Computed values

With PET-OMat-S+D3(BJ) (machine-learned potential), we obtain for demicheleite-(Cl) (BiSCl) in Pnma (+4.5% uniaxial strain along [001], other dimensions held) a total energy per atom referenced to zero strain of 3.568 meV atom⁻¹ and a uniaxial normal stress (compression negative) of 0.810 GPa.
Calculations on Ca2NI in R-3m (-3% uniaxial strain along [11-20]) with PBEsol yield a total energy per atom referenced to zero strain of 7.030 meV atom⁻¹ and a uniaxial normal stress (compression negative) of -3.482 GPa.
With LDA, we obtain for MgCaNH in I41md, #109 (-0.75% equibiaxial strain in (100)) a total energy per atom referenced to zero strain of 0.746 meV atom⁻¹ and a ⟨σ_∥⟩ (tension positive) of -1.262 GPa.
Calculations on ordered Cd0.5Zn0.5WO4 in P2, #3 (+1.6% (100) biaxial strain, out-of-plane dimension fixed) with PBE yield a total energy per atom referenced to zero strain of 4.920 meV atom⁻¹ and a ⟨σ_∥⟩ (tension positive) of 3.799 GPa.
Calculations on rock-salt SnTe in Fm-3m, #225 (-2% equibiaxial strain in (110)) with PET-MAD-S 1.6 (machine-learned potential) yield a total energy per atom referenced to zero strain of 5.805 meV atom⁻¹ and a ⟨σ_∥⟩ (tension positive) of -1.476 GPa.
Calculations on Hg2SSe in P-4m2 (-0.5% uniaxial strain along [001]) with r²SCAN yield a total energy per atom referenced to zero strain of 0.053 meV atom⁻¹ and a uniaxial normal stress (compression negative) of -0.100 GPa.
With Tersoff (force field), we obtain for β-GaN (uniaxial strain ∥ [001]: +2.4%, transverse dimensions constant) a total energy per atom referenced to zero strain of 5.734 meV atom⁻¹ and a uniaxial normal stress (compression negative) of 6.647 GPa.
With PBE, we obtain for BaSb2O6 in P-31m, #162 (+1.2% equibiaxial strain in (0001)) a total energy per atom referenced to zero strain of 3.420 meV atom⁻¹ and a ⟨σ_∥⟩ (tension positive) of 2.801 GPa.
With MACE-MPA-0 (machine-learned potential), we obtain for MoWTiTa in Pmmn, #59 (+1.5% [100] uniaxial strain) a total energy per atom referenced to zero strain of 3.026 meV atom⁻¹ and a uniaxial normal stress (compression negative) of 3.945 GPa.
With PBEsol, we obtain for ordered Sn0.5Ge0.5Te in R-3m, #166 (-2% equibiaxial strain in (11-20)) a total energy per atom referenced to zero strain of 8.081 meV atom⁻¹ and a ⟨σ_∥⟩ (tension positive) of -2.350 GPa.
Calculations on FeAl3La4O12 in Im-3m, #229 (+1.2% equibiaxial strain in (001)) with r²SCAN (remark: doubtful) yield a total energy per atom referenced to zero strain of -45.35 meV atom⁻¹ and a ⟨σ_∥⟩ (tension positive) of 1.634 GPa.
With rSCAN, we obtain for ordered GaAs0.5Sb0.5 in P3m1, #156 (+3% equibiaxial strain in (0001)) (remark: doubtful: it includes the strain energy of another functional's geometry) a total energy per atom referenced to zero strain of 36.69 meV atom⁻¹.
With PET-MAD-S 1.6 (machine-learned potential), we obtain for Al6P2As3Sb in Cm, #8 (+1.6% [001] uniaxial strain) a total energy per atom referenced to zero strain of 2.516 meV atom⁻¹ and a uniaxial normal stress (compression negative) of 2.165 GPa.
Calculations on PtGe2 in Pnnm, #58 (-1% equibiaxial strain in (001)) with PET-MAD-S 1.6 (machine-learned potential) yield a total energy per atom referenced to zero strain of 1.555 meV atom⁻¹ and a ⟨σ_∥⟩ (tension positive) of -1.227 GPa.
With MACE-MPA-0 (machine-learned potential), we obtain for SnSi2O6 in C222 (+1.5% biaxial strain in the (100) plane) a total energy per atom referenced to zero strain of 2.895 meV atom⁻¹ and a ⟨σ_∥⟩ (tension positive) of 1.862 GPa.
Calculations on a 2D sheet of ordered GaSe0.5S0.5 (in-plane ε_xx = ε_yy = +1%) with LDA yield a total energy per atom referenced to zero strain of 1.602 meV atom⁻¹ and a mean in-plane stress (σ_xx + σ_yy)/2 (negative in compression) of 1.032 N/m.
With r²SCAN, we obtain for a 2D sheet of WTe2 (in-plane ε_xx = ε_yy = +1%) a total energy per atom referenced to zero strain of 2.476 meV atom⁻¹ and a mean in-plane stress (σ_xx + σ_yy)/2 (negative in compression) of 1.093 N/m.
With PET-OMat-S (machine-learned potential), we obtain for K2NiF4-type SnBa2O4 (+1.5% equibiaxial strain in (001)) a total energy per atom referenced to zero strain of 3.911 meV atom⁻¹ and a ⟨σ_∥⟩ (tension positive) of 2.359 GPa.
Calculations on ordered W0.5Mo0.5N in Pmma, #51 (+2.4% (010) biaxial strain, out-of-plane dimension fixed) with PET-OMat-S (machine-learned potential) yield a total energy per atom referenced to zero strain of 29.85 meV atom⁻¹ and a ⟨σ_∥⟩ (tension positive) of 18.61 GPa.
With PET-OMat-S (machine-learned potential), we obtain for Ga-II in I-43d, #220 (+1.5% [110] uniaxial strain) a total energy per atom referenced to zero strain of -2.026 meV atom⁻¹ and a uniaxial normal stress (compression negative) of -0.441 GPa.
Calculations on Sn5GeSi4 in Imm2 (-2% biaxial strain in the (001) plane) with PET-OMat-S (machine-learned potential) yield a total energy per atom referenced to zero strain of 6.608 meV atom⁻¹ and a ⟨σ_∥⟩ (tension positive) of -1.912 GPa.
Calculations on Ni2PtCo2 in R-3m, #166 (-0.8% equibiaxial strain in (0001)) with PET-OMat-S (machine-learned potential) yield a total energy per atom referenced to zero strain of 2.222 meV atom⁻¹ and a ⟨σ_∥⟩ (tension positive) of -3.751 GPa.
Calculations on SiO2 in Fddd, #70 (+2.4% [001] uniaxial strain) with non-SCC DFTB (tight binding) yield a total energy per atom referenced to zero strain of 2.342 meV atom⁻¹ and a uniaxial normal stress (compression negative) of 2.482 GPa.
Calculations on hexagonal La2O2S (+2.4% equibiaxial strain in (10-10)) with SevenNet-0 (machine-learned potential) yield a total energy per atom referenced to zero strain of 9.962 meV atom⁻¹ and a ⟨σ_∥⟩ (tension positive) of 3.280 GPa.
With MACE-MPA-0 (machine-learned potential), we obtain for B2NP in Cm (+1.5% biaxial strain in the (001) plane) a total energy per atom referenced to zero strain of 3.832 meV atom⁻¹ and a ⟨σ_∥⟩ (tension positive) of 4.600 GPa.
Calculations on Ga2NAs in P-4m2, #115 ([001], [110] shear strain component = +0.75%) with PET-OMat-S (machine-learned potential) yield a total energy per atom referenced to zero strain of 0.122 meV atom⁻¹ and a shear stress of 0.369 GPa.
With SCAN, we obtain for TiAlSnLaO6 in F-43m, #216 (-1% [111] uniaxial strain) a total energy per atom referenced to zero strain of -8.720 meV atom⁻¹ and a uniaxial normal stress (compression negative) of -3.887 GPa.
With r²SCAN, we obtain for CsBa2PI2 in P-6m2 (+3.38% shear strain between [0001] and [11-20]) a total energy per atom referenced to zero strain of 2.027 meV atom⁻¹ and a shear stress of 0.428 GPa.
With SevenNet-l3i5 (machine-learned potential), we obtain for pyrochlore Ta2Cd2O7 (+4.5% equibiaxial strain in (110)) a total energy per atom referenced to zero strain of 45.54 meV atom⁻¹ and a ⟨σ_∥⟩ (tension positive) of 11.77 GPa.
With PBE, we obtain for ceria (CeO2) in Fm-3m (-2% uniaxial strain along [110]) a total energy per atom referenced to zero strain of 2.898 meV atom⁻¹ and a uniaxial normal stress (compression negative) of -3.369 GPa.
With PBE, we obtain for L21 SnFe2Ti (-1% equibiaxial strain in (001)) a total energy per atom referenced to zero strain of 3.303 meV atom⁻¹ and a ⟨σ_∥⟩ (tension positive) of -3.776 GPa.
Calculations on HT-clinoenstatite MgSiO3 (+1% equibiaxial strain in (010)) with rigid-ion Morse (force field) yield a total energy per atom referenced to zero strain of 1.410 meV atom⁻¹ and a ⟨σ_∥⟩ (tension positive) of 2.052 GPa.